orthorhombic Sr3Mg3Ag8 [Immm] by DFT (r2SCAN) => strontium 4d density of states at the Fermi energy per eV per strontium atom 0.53, silver 4d density of states at the Fermi energy per eV per silver atom 0.027
tetragonal Ti4Nb4Ir [I4/mmm] by DFT (r2SCAN) => titanium 3d density of states at the Fermi energy per eV per titanium atom 1.38, niobium 4d density of states at the Fermi energy per eV per niobium atom 1.18, iridium 5d density of states at the Fermi energy per eV per iridium atom 0.40